DFT results

r²SCAN on HSE06 geometries predicts that a Si_{B}-O_{N} pair in hexagonal BN (at the measured lattice, charge +1, spin 1/2, about Cs symmetry, nucleus: N with 3 B at 1.45 to 1.46 Å, 2.91 Å from the atom with the most spin) (remark: in a test radical the isotropic part was over 25% off the all-electron value) has a ¹⁴N isotropic hyperfine coupling constant of 20.1 MHz and a ¹⁴N dipolar HFCC A_dip (A∥ = A_iso + 2A_dip) of 5.35 MHz. HSE06 gives a H_{i}-Zn_{Al} pair in wurtzite AlN (P6_3mc) (charge +1, spin 1/2, about Cs symmetry, nucleus: N with 3 Al at 1.86 to 1.90 Å and 1 Zn at 1.89 Å, 3.35 Å from the atom with the most spin, mean of 2 alike) a ¹⁴N isotropic hyperfine coupling constant of 2.69 MHz, a ¹⁴N dipolar HFCC A_dip (A∥ = A_iso + 2A_dip) of 5.86 MHz, a CQ(¹⁴N) of 1.48 MHz, a η_EFG of 0.17, an atomic spin population (Voronoi partitioning) of 0.111 electrons and an integrated s spin density inside the atomic PAW sphere of 0.003 electrons. r²SCAN on HSE06 geometries predicts that a Sc_{Ga}-B_{Ga} pair in hexagonal GaN (charge +1, spin 1/2, about Cs symmetry, nucleus: N with 3 Ga at 1.94 to 1.96 Å, with the most spin) (remark: in a test radical the isotropic part was over 25% off the all-electron value) has a ¹⁴N isotropic hyperfine coupling constant of 55.6 MHz and a ¹⁴N dipolar HFCC A_dip (A∥ = A_iso + 2A_dip) of 36.3 MHz. r²SCAN on HSE06 geometries gives the Ir_{Si} defect in β-Si3N4 (charge -2, spin 1/2, about C1 symmetry, nucleus: N with 3 Si at 1.73 to 1.78 Å, 3.09 Å from the atom with the most spin) (remark: the ground state is unsure; in a test radical the isotropic part was over 25% off the all-electron value) a ¹⁴N isotropic hyperfine coupling constant of 16.4 MHz and a ¹⁴N dipolar HFCC A_dip (A∥ = A_iso + 2A_dip) of 2.44 MHz. r²SCAN on HSE06 geometries gives a V_{Al}-N_{O} pair in θ-Al2O3 (charge -3, spin 1/2, on the Al site with 4 O at a mean 1.77 Å and the O site with 3 Al at a mean 1.83 Å, about Cs symmetry, nucleus: N with 2 Al at 1.92 Å, part of the defect and with the most spin) (remark: in a test radical the isotropic part was over 25% off the all-electron value) a ¹⁴N isotropic hyperfine coupling constant of 60.2 MHz and a ¹⁴N dipolar HFCC A_dip (A∥ = A_iso + 2A_dip) of 40.6 MHz. DD-PBE0 on HSE06 geometries predicts that Al on Si's site next to N on O's site in Si2N2O (Cmc21) (charge 0, spin 1, about C1 symmetry, nucleus: N with 1 Si at 1.75 Å and 1 Al at 1.88 Å, part of the defect and with the most spin) has a ¹⁴N isotropic hyperfine coupling constant of 21.1 MHz, a ¹⁴N dipolar HFCC A_dip (A∥ = A_iso + 2A_dip) of -21.0 MHz, a CQ(¹⁴N) of -5.34 MHz and an atomic spin population (Voronoi partitioning) of 1.713 electrons. DD-PBE0 on HSE06 geometries predicts that a V_{O}-N_{O} pair in rock-salt MgO (charge 0, spin 1/2, about C2v symmetry, nucleus: N with 6 Mg at 2.04 to 2.09 Å, part of the defect, 4.74 Å from the atom with the most spin) has a ¹⁴N isotropic hyperfine coupling constant of 8.48 MHz, a ¹⁴N dipolar HFCC A_dip (A∥ = A_iso + 2A_dip) of 2.75 MHz, a CQ(¹⁴N) of 0.84 MHz and an atomic spin population (Voronoi partitioning) of 0.052 electrons.